Within r2SCAN+rVV10, a gain peak (mostly the Si-H stretch of SiH bonded to three Si) in the infrared difference spectrum (after less before, reacting groups only, field normal to the surface, 20 cm-1 line width) of the step SiH3CH3(g) → SiH2CH3* + H* (at neighbouring atoms of two dimers in one row (bare Si and bare Ge)) on bare silicon (001) surface with a 2×1 reconstruction (A_cell = 2.4 nm²) (remark: not checked against measurements; this method's intensities are noisy on Si and Ge, and weak ones by twofold or more; the product may have lower forms) is found to have an infrared intensity gained (per cell, as that of one line of the same height) of 15 km/mol. A gain peak (mostly the antisymmetric C-H stretch of CH3 bonded to Si) in the infrared difference spectrum (after less before, reacting groups only, field normal to the surface, 20 cm-1 line width) of the step N-H* + SiMe3(NMe2) → N-SiMe2(NMe2)* + CH4 on β-Si3N4(0001) surface terminated with 6.0 NH2 and 6.0 NH per nm² (A_cell = 1.5 nm²) was studied in r2SCAN+rVV10 (remark: not checked against measurements; the product may have lower forms), where its infrared intensity gained (per cell, as that of one line of the same height) equals 18 km/mol. Within r2SCAN+rVV10, a gain peak (mostly the O-H stretch of hydrogen-bonded OH bonded to Si; the higher in wavenumber of 2 such) in the infrared difference spectrum (after less before, reacting groups only, field normal to the surface, 20 cm-1 line width) of the step O-H* + SiMe3(NMe2) → O-SiMe2(NMe2)* + CH4 on a-SiO2 surface at a coverage of 4.1 OH/nm² (A_cell = 1.5 nm²) (remark: not checked against measurements; one small patch, and a learned potential made the glass; noisy force constants; the product may have lower forms) is found to have an infrared intensity gained (per cell, as that of one line of the same height) of 14 km/mol. A gain peak (mostly the Si-H stretch of SiH2 bonded to Cl and O) in the infrared difference spectrum (after less before, reacting groups only, field normal to the surface, 20 cm-1 line width) of the step O-H* + SiH2Cl2 → O-SiH2Cl* + HCl on (0001)-oriented α-Al2O3 with a hydroxylated surface (15.3 bridging OH sites/nm²) (A_cell = 1.4 nm²) was studied in r2SCAN+rVV10 (remark: not checked against measurements; the product may have lower forms), where its infrared intensity gained (per cell, as that of one line of the same height) equals 5.3 km/mol.